According to r2SCAN+rVV10, the 3-cation-layer free-standing (111) slab of cubic P-43m HfO2 (no adsorbates, symmetry imposed) (remark: not checked against measurements) has an energy of the crystal that it was cut from relative to the bulk monoclinic (P21/c) phase of 152.1 meV per cation.
According to LDA on r2SCAN+rVV10 geometries, a free-standing (101) film of 8 cation layers cut from non-polar orthorhombic (Pbcn) Hf0.5Zr0.5O2 (indexed on a 4.9 × 5.7 × 5.2 Å cell, Hf and Zr in alternate planes, bare) (remark: not checked against measurements) has an energy of the crystal that it was cut from relative to the bulk monoclinic (P21/c) phase of 194.4 meV per cation.
According to one-shot HSE06 on r2SCAN+rVV10 orbitals and geometries, a t-ZrO2 (001) slab in vacuum (P42/nmc, 6 cation layers) (Miller indices refer to a 3.6 × 3.6 × 5.2 Å cell, 2 O per 26 Å² cell on each surface replaced by 2 F each) (remark: not checked against measurements) has an energy of the crystal that it was cut from relative to the bulk monoclinic (P21/c) phase of 96.6 meV per cation.